Calculations on Cu3Al in R-3m with PBEsol (remark: doubtful) yield a DOS near EF (about ±0.2 eV) of 0.290 states/eV per atom and an avg. Fermi velocity vF of 7.558 10⁵ m/s.
Calculations on Mo5W3 in Im-3m, cubic (on the lattice of Nb3Mo5) with mBEEF yield a DOS near EF (about ±0.2 eV) of 0.509 states/eV per atom.
With r2SCAN+SOC, we obtain for GaCu6Ge in P-6m2, hexagonal (on the lattice of Cu6SnGe) a DOS near EF (about ±0.2 eV) of 0.319 states/eV per atom.
Calculations on ZnYCdCa in P4mm, tetragonal (on the lattice of CaMgYZn) with PBEsol yield a DOS near EF (about ±0.2 eV) of 0.784 states/eV per atom, an avg. Fermi velocity vF of 3.528 10⁵ m/s, a polarization-averaged intraband plasma energy of 3.861 eV, a basal-plane Drude plasma energy ħω_p of 3.913 eV, a free-carrier plasma energy in the c direction of 3.756 eV and a (ρλ)_avg over directions of 16.23 10⁻¹⁶ Ω m².
Calculations on Co5SbTe2 in I4/mmm, tetragonal with HSE06 yield a DOS near EF (about ±0.2 eV) of 0.160 states/eV per atom.
Calculations on NbMo in Fd-3m (on the lattice of VMo) with HSE03 yield a DOS near EF (about ±0.2 eV) of 0.501 states/eV per atom and an avg. Fermi velocity vF of 9.827 10⁵ m/s.
With MS2, we obtain for Ni3Sn-type Al3La in P6_3/mmc, hexagonal (remark: doubtful) a DOS near EF (about ±0.2 eV) of 0.297 states/eV per atom.
With PBEsol, we obtain for CoTiSi in P6_3mc, hexagonal a DOS near EF (about ±0.2 eV) of 0.928 states/eV per atom, an arithmetic mean of the Voigt and Reuss shear moduli of 83.41 GPa, a VRH Young's modulus of 217.2 GPa, a second-order elastic constant C11 of 335.3 GPa, a second-order elastic constant C12 of 155.9 GPa and a second-order elastic constant C13 of 122.0 GPa.
With r2SCAN+SOC, we obtain for Al2Ni in Cmcm, orthorhombic a DOS near EF (about ±0.2 eV) of 0.384 states/eV per atom.
With r2SCAN+D4, we obtain for CuPt-type Ga2AsSb a DOS near EF (about ±0.2 eV) of 0.016 states/eV per atom.
Calculations on Zr4C2SbTe in P-6m2, hexagonal with r2SCAN (remark: doubtful: the average over energy may be far from the value at the Fermi level itself, and can even change the other way) yield a DOS near EF (about ±0.2 eV) of 0.361 states/eV per atom.
Calculations on Rh2CaGe2 in I4/mmm, tetragonal with r2SCAN-L yield a DOS near EF (about ±0.2 eV) of 0.320 states/eV per atom.
Calculations on MnTa3 in P4/mmm, tetragonal with BLYP yield a DOS near EF (about ±0.2 eV) of 1.045 states/eV per atom and an avg. Fermi velocity vF of 4.384 10⁵ m/s.
Calculations on Heusler SnFe2Ti (+3.6% shear strain between [001] and [110]) with PBEsol+SOC yield a DOS near EF (about ±0.2 eV) of 0.268 states/eV per atom and an avg. Fermi velocity vF of 1.529 10⁵ m/s.
Calculations on SnInSb in P3m1, trigonal (+1.5% uniaxial strain along [0001]) with HSE06 yield a DOS near EF (about ±0.2 eV) of 0.309 states/eV per atom and an avg. Fermi velocity vF of 10.40 10⁵ m/s.
Calculations on PtCuIr2 in Fm-3m, cubic with MS0 yield a DOS near EF (about ±0.2 eV) of 1.119 states/eV per atom and an avg. Fermi velocity vF of 2.546 10⁵ m/s.